Computed values

Within r2SCAN, phosphorus substituted for aluminum at the (112)[1-10] symmetrical tilt grain boundary in theta-CuAl2 (lowest-energy site, one solute atom per 0.83 nm²) is found to have a nearest Cu neighbour distance from the P solute of 2.32 Å, a nearest Al neighbour distance from the P solute of 2.36 Å and a V_Vor(P solute) of 14.6 Å³.

A C atom (in C3H7Si; bonded to 2 H and 2 C) of reacted Si(nPr)Cl3 (split into C3H7Si (on W) and 3 × Cl (on W)) on clean W(110) surface (adsorbed at an areal density of 0.88/nm²) was studied in r2SCAN on r2SCAN+rVV10 geometries (remark: other products may be lower), where its C Bader charge (ground state) equals 0.08 e.

Within transition-state theory on r2SCAN+rVV10, the reaction SiH2(g) + CH3* → CH2(SiH3)* (insertion in a surface bond) at a surface C atom on 4H-SiC(000-1) with all other sites capped by H (neighbouring C atom carrying H, lateral cell area 0.98 nm²) (remark: not checked against measurements) is found to have a log10 of the rate constant in s⁻¹ from the adsorbed state at 1100 °C of 10.0 and a log10 of the rate constant in s⁻¹ from the adsorbed state at 1350 °C of 10.4.

one Ru atom on a free-standing graphene membrane with a H-terminated nanopore made by removing one six-membered ring, with 6 rim atoms bearing one H each was studied in rev-vdW-DF2 on r2SCAN+rVV10 geometries (remark: the same calculation in r2SCAN+rVV10 missed its lab check; a lower state that displaces an atom of the sheet isn't counted; a site away from the opening is lower), where its adsorption energy at the most stable site, relative to the isolated atom (positive = bound) equals 2.13 eV and its energy relative to an adatom on the pristine sheet at its deepest site equals -0.30 eV.

a parallel bilayer of MoSe2 with its upper layer shifted 1/6 of the cell's long diagonal from AbA AbA stacking (at +1% biaxial strain, sites lettered from the bottom, anions in capitals, AbA BcB is at 1/3) was studied in r2SCAN+rVV10 (remark: not checked against measurements), where its stacking energy relative to AbA BcB equals 47.22 meV per unit cell, its interlayer distance between facing atomic planes equals 3.608 Å and its change in electrostatic potential from the bottom vacuum to the top vacuum equals -8.5 mV.

an (110)-oriented 180° domain boundary in polar orthorhombic ZrO2, space group Pca2_1 (with the tetragonal pattern kept and the polar layers in register) was studied in HSE06 on r2SCAN+rVV10 geometries (remark: not checked against measurements), where its theoretical energy gap (of a single domain, on the supercell's k-mesh) equals 5.57 eV, its theoretical energy gap (with the walls, on the supercell's k-mesh) equals 5.58 eV, its VBM shift relative to a single domain equals 0.01 eV and its ΔE_CBM (vs. single domain) equals 0.03 eV.

Within RPBE on r2SCAN geometries, substitutional Rh on the Ru site in amorphous Ru50Zr50 (site-averaged) (remark: not checked against measurements; a learned potential made the glass) is found to have an E_f of the substitutional defect relative to bulk Rh and bulk Ru of -0.73 eV.

Within r2SCAN molecular dynamics, the recoil ejection of F from the surface of Si(100)(2×1) with OH–Si–Si–H dimers all oriented the same way in the row, after F replaces 1.7 OH/nm² (one trajectory with 6.878 eV imparted along the outward normal to F lying 0.66 Å below the uppermost atom and held to the surface by 1 F-Si bond, 1.18 nm² surface cell at 0 K) is found to have an atomic-sphere-projected spin magnetic moment of the fluorine at 6.72 fs into the trajectory of 0.00 Bohr magnetons, an atomic-sphere-projected spin magnetic moment of the fluorine at 14.71 fs into the trajectory of 0.00 Bohr magnetons, an atomic-sphere-projected spin magnetic moment of the fluorine at 23.7 fs into the trajectory of 0.00 Bohr magnetons, an atomic-sphere-projected spin magnetic moment of the fluorine at 34.2 fs into the trajectory of 0.40 Bohr magnetons, an atomic-sphere-projected spin magnetic moment of the fluorine at 47.7 fs into the trajectory of 0.47 Bohr magnetons and an atomic-sphere-projected spin magnetic moment of the fluorine at 62.7 fs into the trajectory of 0.50 Bohr magnetons.